Q: What does GGA-PBEsol give for LaCsSTe [R3m, rhombohedral]?
A: The V/N is 36.1 Å^3/atom.

Task: estimate the HSE06 hybrid DFT result for Ca$_{2}$Pt$_{2}$In [C2/c, monoclinic].
Answer: V/N 22.9 Å^3/atom

Task: estimate the MACE-MPA-0 (machine-learned potential) result for MgCd4O5 [I4/m].
Answer: V/N 12.9 Å^3/atom

Q: What does vdW-DF-C09 give for CsLiCdO$_{2}$ [C2/m, monoclinic]?
A: The V/N is 17.1 Å^3/atom.